Computed values

According to PW91, the AlAs(110) surface (slab thickness = 18.2 Å) has a surface formation energy of 0.73 J/m^2.
At the GGA-PBEsol level, the HfTi₂N₃(110) surface in I4/mmm (slab thickness = 6.5 Å) (remark: doubtful: it includes the strain energy of another functional's geometry) shows a surface formation energy of 1.66 J/m^2.
According to r²SCAN, the ZrTa₃C₄(010) surface in P2₁/m (slab thickness = 6.4 Å) has a surface formation energy of 3.48 J/m^2.
According to MACE-MPA-0 (machine-learned potential), the GeSi₂N₄(010) surface in P2₁/m (slab thickness = 5.9 Å) has a surface formation energy of 2.20 J/m^2.
At the r²SCAN level, the ZrTi₂N₃(101̄0) surface in P3̄m1 (slab thickness = 8.0 Å) shows a surface formation energy of 2.70 J/m^2.
At the GGA-PBE level, the CuPt-ordered InGaSb₂(112̄0) surface (slab thickness = 4.5 Å) (remark: doubtful: it includes the strain energy of another functional's geometry) shows a surface formation energy of 0.29 J/m^2.
At the r²SCAN level, the Si₃C₂Ge(100) surface in I4̄m2 (slab thickness = 8.1 Å) shows a surface formation energy of 1.36 J/m^2.
According to GGA-PBE, the MgHgSeTe(112̄0) surface in R3m (slab thickness = 4.4 Å) (remark: doubtful: it includes the strain energy of another functional's geometry) has a surface formation energy of 0.22 J/m^2.
At the PBE+D3(BJ) level, the MgSiN₂(112̄0) surface in R3m (slab thickness = 4.6 Å) (remark: doubtful: it includes the strain energy of another functional's geometry) shows a surface formation energy of 1.64 J/m^2.
According to RPBE, the InAs(110) surface (slab thickness = 10.9 Å) (remark: doubtful: it includes the strain energy of another functional's geometry) has a surface formation energy of 0.36 J/m^2. Measurements on it find a surface energy of 0.43 J/m² (single crystal, (110) face, indentation).
According to CHGNet 0.3.0 (machine-learned potential), the delafossite PdCoO₂(112̄0) surface (slab thickness = 4.3 Å) has a surface formation energy of 0.64 J/m^2.
At the PET-OMAD-S (machine-learned potential) level, the Pt₂SiGe(010) surface in Pmc2₁ (slab thickness = 6.1 Å) shows a surface formation energy of 1.84 J/m^2.